First-principles data

C10H8ClN3O4 (space group P-1) was studied in r2SCAN+rVV10 shifted to the HSE06 gap, where its computed E<sub>onset</sub> − E<sub>g</sub> equals 0.08 eV, its direct optical absorption onset E<sub>onset</sub> at 10 μm⁻¹ equals 2.77 eV, its coefficient of direct absorption for 589 nm light equals 0.00 per μm and its η<sub>max</sub> of an ideal 0.5 μm thick solar cell (direct transitions only) equals 8.2 %.

CsCuCrCl6 (space group C2) was studied in r2SCAN+U+rVV10, where its heat of formation equals -1.37 eV atom⁻¹.

rhombohedral titanium(IV) telluride (TiTe<sub>2</sub>) (space group R-3m) was studied in r2SCAN+rVV10, where its real dielectric function ε<sub>1</sub>(633 nm) equals 6.1 and its optical dielectric constant (imaginary part, 633 nm) equals 5.5.

Within DFT-r2SCAN, tetragonal TaRu<sub>3</sub>Al<sub>2</sub> (space group P4/mmm) is found to have an unscreened free-electron (Drude) plasma energy of 4.93 eV, a minimum principal-axis bare plasma energy ħω_p,min of 4.63 eV, a lowest plasmon excitation energy of 23.89 eV, a total solar absorptance of an opaque surface of 50 %, a luminous transmittance of a 10 nm thick film of 21 % and a width of the hyperbolic region of 0.00 eV.

tetragonal TiFeGa<sub>2</sub> (space group P4/mmm) was studied in DFT-r2SCAN, where its computed band gap equals 0.00 eV.

tetragonal Sc<sub>2</sub>IrSi<sub>2</sub> (space group P4/mbm) was studied in DFT-r2SCAN, where its real dielectric function ε<sub>1</sub>(633 nm) equals 10 and its optical dielectric constant (imaginary part, 633 nm) equals 15.

tetragonal SrPd<sub>2</sub>Zn<sub>9</sub> (space group I4<sub>1</sub>/amd) was studied in DFT-r2SCAN, where its palladium electric field gradient (V<sub>zz</sub>) equals 3.90 ×10²¹ V/m², its asymmetry parameter of the electric field gradient at Pd equals 0.89, its magnitude of e²qQ/h at the Pd site equals 62.3 MHz and its highest pure quadrupole resonance frequency of palladium equals 16.8 MHz.

Within r2SCAN+U, tetragonal In<sub>2</sub>VF<sub>4</sub> (space group I4/mmm) is found to have an E above hull of 121 meV atom⁻¹ and a density of 5.01 g/cm3.

tetragonal Co<sub>2</sub>PdPt (space group P4/nmm) was studied in DFT-r2SCAN, where its Pd-site μ<sub>spin</sub> magnitude (incl. SOC) equals 0.30 μ_B, its Pt-site μ<sub>spin</sub> magnitude (incl. SOC) equals 0.34 μ_B and its total m<sub>s</sub> (with SOC) equals 4.67 μB per formula unit.

monoclinic KPd<sub>2</sub>Sb<sub>2</sub> (space group C2/m) was studied in r2SCAN+rVV10, where its unscreened free-electron (Drude) plasma energy equals 4.18 eV, its minimum principal-axis bare plasma energy ħω_p,min equals 3.99 eV, its lowest plasmon excitation energy equals 12.81 eV, its LSPR quality factor −ε′/ε″ (λ = 633 nm) equals 0.10, its total solar absorptance of an opaque surface equals 47 % and its luminous transmittance of a 10 nm thick film equals 35 %.

monoclinic Zr<sub>3</sub>Cu<sub>2</sub>Al<sub>4</sub> (space group C2/m) was studied in DFT-r2SCAN, where its average Zr Bader charge equals 1.26 e, its average Cu Bader charge equals -1.79 e and its average Al Bader charge equals -0.05 e.

Within DFT-r2SCAN, La2FeSi2 (space group C2/m) is found to have a stiffness coefficient c<sub>46</sub> of 8.5 GPa.

Within DFT-r2SCAN, tetragonal Mg<sub>2</sub>ZnGa<sub>9</sub> (space group P4/mmm) is found to have a number of electrons in occupied 3d states per Zn atom of 10, a band center ε_3d − E<sub>F</sub> of occupied Zn states of -7.76 eV, a number of electrons in occupied 4s states per Ga atom of 1.3, a band center ε_4s − E<sub>F</sub> of occupied Ga states of -5.65 eV, a number of electrons in occupied 4p states per Ga atom of 2.2 and a band center ε_4p − E<sub>F</sub> of occupied Ga states of -4.14 eV.

orthorhombic Lu<sub>7</sub>Ni<sub>2</sub>Te<sub>2</sub> (space group Imm2) was studied in DFT-r2SCAN, where its stiffness coefficient c<sub>44</sub> equals 34.0 GPa, its stiffness coefficient c<sub>55</sub> equals 37.5 GPa and its stiffness coefficient c<sub>66</sub> equals 50.5 GPa.

Within DFT-r2SCAN, orthorhombic Mg<sub>2</sub>Pd<sub>5</sub>Sn (space group Pbam) is found to have a density of electronic states at ε<sub>F</sub> of 0.20 per eV per atom.

HfO₇Si₂Sr (space group No. 5) was studied in DFT-r2SCAN, where its nearest-neighbour Si–O distance equals 1.61 Å, its nearest-neighbour Hf–O distance equals 2.05 Å and its nearest-neighbour Sr–O distance equals 2.39 Å.